{"compound": "TiNi8Pb7I8O48", "space_group": "#1", "method": "HSE06", "V/N [Å³ per atom]": 13}